First-principles data

## MgPtAgGa (F-43m)
PBEsol results
lattice constant a: 6.333 Å
density: 10.38 g/cm³
mean distance to the nearest neighbour: 2.742 Å

## monoclinic NbW$_{3}$S$_{3}$Se$_{5}$ (Pm), biaxial ε$_{∥}$ = +3.6%, (001) plane
PBE+D3(BJ) results
lattice constant a: 5.865 Å
lattice constant b: 3.388 Å
lattice constant c: 12.33 Å
density: 7.696 g/cm³
mean distance to the nearest neighbour: 2.485 Å
shortest distance from Nb to its first shell of neighbours: 2.457 Å

## hexagonal CoAg (P6$_{3}$/mmc), magnetic ordering: ferromagnetic
PBE results
lattice constant a: 2.719 Å
lattice constant c: 9.131 Å
density: 9.474 g/cm³
mean distance to the nearest neighbour: 2.719 Å

## orthorhombic Nb$_{2}$MoReS$_{8}$ (Pmm2)
PBE+D3(BJ) results
lattice constant a: 3.204 Å
lattice constant b: 11.93 Å
lattice constant c: 5.554 Å
density: 5.666 g/cm³
mean distance to the nearest neighbour: 2.408 Å
shortest distance from Nb to its first shell of neighbours: 2.436 Å

## tetragonal NdNi9Sn4 (I4/mcm, tetragonal)
PBE results
lattice constant a: 8.372 Å
lattice constant c: 12.23 Å

## cubic potassium metaniobate
PBE results
lattice constant a: 4.025 Å
density: 4.584 g/cm³
mean distance to the nearest neighbour: 2.179 Å
shortest distance from Nb to its first shell of neighbours: 2.013 Å
longest distance from Nb to its first shell of neighbours: 2.013 Å
expt.: a = 4.007 Å (perovskite, single lattice constant given, cubic cell implied), density = 4.634 g/cm³ (cubic perovskite, calculated from crystal structure)

## trigonal TaW$_{2}$MoS$_{8}$ (P3m1), +3% axial strain in the [1$\bar{1}$00] direction
r²SCAN+D3(BJ) results
lattice constant a: 3.275 Å
lattice constant c: 24.53 Å
density: 6.694 g/cm³
mean distance to the nearest neighbour: 2.418 Å
shortest distance from S to its first shell of neighbours: 2.408 Å
longest distance from S to its first shell of neighbours: 2.464 Å

## monoclinic antimony(III) bromide (C2/m), -2.4% axial strain in the [100] direction
PBE+D3(BJ) results
lattice constant a: 6.812 Å
lattice constant b: 12.21 Å
lattice constant c: 6.811 Å
density: 4.483 g/cm³
mean distance to the nearest neighbour: 2.822 Å
shortest distance from Sb to its first shell of neighbours: 2.818 Å
expt.: unstrained SbBr3 (phase not stated): density = 4.35 g/cm³ (298 K)